When NdAu2In (Fm-3m, no. 225) is calculated with DFT (r2SCAN), the electrons per atom (filled shells, In 5p) is 2.3 and the band centre from the Fermi level (filled shells, In 5p) is -2.77 eV. When ε-InSe (P-6m2) is calculated with r2SCAN+rVV10, the electrons per atom (filled shells, In 5s) is 1.1, the band centre from the valence band top (filled shells, In 5s) is -5.68 eV, the electrons per atom (filled shells, In 5p) is 1.7, the electrons per atom (filled shells, Se 4p) is 4.5 and the band centre from the valence band top (filled shells, Se 4p) is -2.85 eV. We ran r2SCAN+rVV10 on Rb4TlCl5 (I4/m, no. 87) and found that its electrons per atom (filled shells, Rb 4p) is 6.0, its band centre from the valence band top (filled shells, Rb 4p) is -9.17 eV, its electrons per atom (filled shells, Tl 6s) is 1.9, its band centre from the valence band top (filled shells, Tl 6s) is -3.14 eV, its electrons per atom (filled shells, Tl 6p) is 0.8 and its electrons per atom (filled shells, Cl 3p) is 5.7. We ran r2SCAN+rVV10 on La2Ga2Se (R-3m) and found that its electrons per atom (filled shells, La 5d) is 2.0, its band centre from the Fermi level (filled shells, La 5d) is -2.46 eV, its electrons per atom (filled shells, La 4f) is 0.1, its band centre from the Fermi level (filled shells, La 4f) is -2.06 eV, its electrons per atom (filled shells, Ga 4s) is 1.0 and its band centre from the Fermi level (filled shells, Ga 4s) is -6.61 eV. When K2NaPmBr6 (P21/c, no. 14) is calculated with r2SCAN+rVV10, the electrons per atom (filled shells, K 3p) is 6.0, the band centre from the valence band top (filled shells, K 3p) is -11.57 eV, the electrons per atom (filled shells, Pm 5d) is 1.7, the electrons per atom (filled shells, Br 4p) is 5.6 and the band centre from the valence band top (filled shells, Br 4p) is -0.88 eV. When SrAl2SiS6 (C2/c, no. 15) is calculated with r2SCAN+rVV10, the electrons per atom (filled shells, Al 3p) is 1.6, the electrons per atom (filled shells, Si 3p) is 2.2, the electrons per atom (filled shells, S 3p) is 4.8 and the band centre from the valence band top (filled shells, S 3p) is -2.33 eV. When C10H10BrNO3S (P-1, no. 2) is calculated with r2SCAN+rVV10, the electrons per atom (filled shells, N 2p) is 3.6, the band centre from the valence band top (filled shells, N 2p) is -5.27 eV, the electrons per atom (filled shells, S 3p) is 1.5, the band centre from the valence band top (filled shells, S 3p) is -7.45 eV, the electrons per atom (filled shells, Br 4p) is 5.0 and the band centre from the valence band top (filled shells, Br 4p) is -2.48 eV. When Sc4NiRh2Ag (R-3m, no. 166) is calculated with DFT (r2SCAN), the electrons per atom (filled shells, Sc 3d) is 1.8, the band centre from the Fermi level (filled shells, Sc 3d) is -2.28 eV, the electrons per atom (filled shells, Ni 3d) is 8.9, the band centre from the Fermi level (filled shells, Ni 3d) is -2.03 eV, the electrons per atom (filled shells, Rh 4d) is 8.4 and the band centre from the Fermi level (filled shells, Rh 4d) is -2.79 eV. When KGaH3BP2O10 (C2/c, no. 15) is calculated with DFT (r2SCAN), the electrons per atom (filled shells, K 3p) is 6.0, the band centre from the valence band top (filled shells, K 3p) is -10.42 eV, the electrons per atom (filled shells, Ga 4s) is 0.5, the band centre from the valence band top (filled shells, Ga 4s) is -7.17 eV, the electrons per atom (filled shells, Ga 4p) is 0.8 and the band centre from the valence band top (filled shells, Ga 4p) is -4.88 eV. We ran r2SCAN+U+rVV10 on Cs2VI2Br4 (I4/mmm, no. 139) and found that its electrons per atom (filled shells, Br 4p) is 5.4 and its band centre from the valence band top (filled shells, Br 4p) is -2.17 eV. When ordered LaPd2Sb1.5As0.5 (P-4m2, no. 115) is calculated with DFT (r2SCAN), the electrons per atom (filled shells, As 4p) is 3.5 and the band centre from the Fermi level (filled shells, As 4p) is -3.76 eV. When Pd4AlSi (Pnma, no. 62) is calculated with DFT (r2SCAN), the electrons per atom (filled shells, Pd 4d) is 9.3, the band centre from the Fermi level (filled shells, Pd 4d) is -3.41 eV, the electrons per atom (filled shells, Al 3p) is 2.1, the band centre from the Fermi level (filled shells, Al 3p) is -3.65 eV, the electrons per atom (filled shells, Si 3p) is 2.6 and the band centre from the Fermi level (filled shells, Si 3p) is -4.35 eV. We ran DFT (r2SCAN) on KTP-type rubidium titanyl phosphate and found that its electrons per atom (filled shells, O 2p) is 5.0 and its band centre from the valence band top (filled shells, O 2p) is -2.36 eV. We ran DFT (r2SCAN) on TiNi14Sn (P4/mmm) and found that its electrons per atom (filled shells, Ti 3d) is 2.9, its band centre from the Fermi level (filled shells, Ti 3d) is -2.71 eV, its electrons per atom (filled shells, Ni 3d) is 8.8, its band centre from the Fermi level (filled shells, Ni 3d) is -2.21 eV, its electrons per atom (filled shells, Sn 5s) is 1.4 and its band centre from the Fermi level (filled shells, Sn 5s) is -9.19 eV. We ran r2SCAN+rVV10 on Zr3Te2S4 (P3m1, no. 156) and found that its electrons per atom (filled shells, Zr 4d) is 2.7, its electrons per atom (filled shells, Te 5s) is 1.8, its band centre from the Fermi level (filled shells, Te 5s) is -11.20 eV, its electrons per atom (filled shells, Te 5p) is 4.3, its band centre from the Fermi level (filled shells, Te 5p) is -2.69 eV and its electrons per atom (filled shells, S 3p) is 4.6. We ran DFT (r2SCAN) on SrCa2Pd7Pt2 (R-3m, no. 166) and found that its electrons per atom (filled shells, Pd 4d) is 9.4, its band centre from the Fermi level (filled shells, Pd 4d) is -2.73 eV, its electrons per atom (filled shells, Pt 5d) is 9.2 and its band centre from the Fermi level (filled shells, Pt 5d) is -2.48 eV.